rev-vdW-DF2 predicts that MoO₂Br₂ adsorbed on Si-precovered Mo(321) with 5.4 Si atoms per nm² (A = 1.11 nm²) (remark: it may split as it lands) has a longest Mo-O bond length within the adsorbate of 2.16 Å.